DFT results

At the rev-vdW-DF2 level, ferromagnetic Ni(111) with subsurface interstitial N (2.1 N atoms/nm², most stable site 2.15 to 4.3 Å deep) (remark: this method missed its lab check on pure metals) shows a nitrogen absorption energy (gas reference: NH3 minus 3/2 H2, negative for exothermic uptake) of 1.51 eV and an energy difference ΔE with respect to N at the surface adsorption site of 0.94 eV.
According to RPBE on rescaled rev-vdW-DF2 geometries, subsurface F_i in W(100) (1.2 F atoms/nm², most stable site 2.15 to 4.3 Å deep) (remark: the same calculation in rev-vdW-DF2 missed its lab check on pure metals) has an absorption energy of fluorine with respect to gaseous HF minus half a molecule of H2 (negative values are exothermic) of 5.95 eV and an energy difference ΔE with respect to F at the surface adsorption site of 7.56 eV.
According to BEEF-vdW on rescaled rev-vdW-DF2 geometries, interstitial oxygen just below the aluminum-terminated (100) surface of NiAl (1.5 O atoms/nm², most stable site up to 2.15 Å deep) (remark: the same calculation in rev-vdW-DF2 missed its lab check on pure metals; the clean slab may be magnetic) has a reaction energy for H2O(g) → O(absorbed) + H2(g) (negative if exothermic) of 0.96 eV.
At the RPBE on rescaled rev-vdW-DF2 geometries level, subsurface interstitial H under the Si/Ti-terminated C54-TiSi2(131) surface (axes a < b < c, 1.4 H atoms/nm², most stable site 2.15 to 4.3 Å deep) (remark: the same calculation in rev-vdW-DF2 missed its lab check on pure metals) shows an E_abs(H) vs. ½ H2(g) (exothermic if < 0) of 0.58 eV and an energy difference ΔE with respect to H at the surface adsorption site of 0.71 eV.
According to BEEF-vdW on rescaled rev-vdW-DF2 geometries, subsurface H_i in Pd(111) (1.7 H atoms/nm², most stable site 2.15 to 4.3 Å deep) has an E_abs(H) vs. ½ H2(g) (exothermic if < 0) of 0.12 eV.
According to BEEF-vdW on rescaled rev-vdW-DF2 geometries, subsurface P_i in Ir(100) (1.7 P atoms/nm², most stable site 2.15 to 4.3 Å deep) (remark: the same calculation in rev-vdW-DF2 missed its lab check on pure metals; the real surface reconstructs, unlike this one; a host atom moved far off its site) has a phosphorus absorption energy (gas reference: PH3 minus 3/2 H2, negative for exothermic uptake) of 1.42 eV.
At the BEEF-vdW on rescaled rev-vdW-DF2 geometries level, subsurface H_i in Rh(110) (1.6 H atoms/nm², most stable site 2.15 to 4.3 Å deep) shows an E_abs(H) vs. ½ H2(g) (exothermic if < 0) of 0.48 eV.
According to BEEF-vdW on rescaled rev-vdW-DF2 geometries, interstitial boron just below the aluminum-terminated (110) surface of Al3Ti (1.4 B atoms/nm², most stable site up to 2.15 Å deep) (remark: the same calculation in rev-vdW-DF2 missed its lab check on pure metals) has a boron absorption energy (gas reference: BH3 minus 3/2 H2, negative for exothermic uptake) of -0.28 eV and an energy difference ΔE with respect to B at the surface adsorption site of -0.73 eV.